Calculated properties

B2H6 adsorbed on fluorinated bixbyite In2O3(111) with 3.4 bridging F per nm², non-dissociative adsorption, θ = 0.56 nm⁻² by r2SCAN+rVV10 (remark: at best metastable, as a reacted form is lower in r2SCAN+rVV10) → closest bonding distance of adsorbate H to surface In 2.37 Å, largest Δr(B–H) upon adsorption 0.015 Å